Computed values

Formula & Space group & Method & Peak p-type ZT at 600 K with the lattice thermal conductivity scaled from 300 K \\
\hline
cesium sodium telluride (CsNaTe) & #129 & derived from AMSET without the carriers' screening of phonons (r2SCAN's bands fitted to HSE06's, with spin-orbit coupling), and from the phonons' Boltzmann equation (r2SCAN+rVV10) & 0.089 \\
strontium tin phosphide (Sr$_{5}$Sn$_{2}$P$_{6}$) & #55 & derived from AMSET without the carriers' screening of phonons (r2SCAN's bands fitted to HSE06's, with spin-orbit coupling), and from the phonons' Boltzmann equation (r2SCAN+rVV10) & 0.288 \\
Ga$_{2}$Se$_{2}$Te & #109 & derived from AMSET without the carriers' screening of phonons (r2SCAN's bands fitted to HSE06's, with spin-orbit coupling), and from the phonons' Boltzmann equation (r2SCAN+rVV10) & 0.132 \\
stannite CdCu$_{2}$SiTe$_{4}$ & - & derived from AMSET without the carriers' screening of phonons (r2SCAN's bands fitted to HSE06's, with spin-orbit coupling), and from the phonons' Boltzmann equation (r2SCAN) & 0.497 \\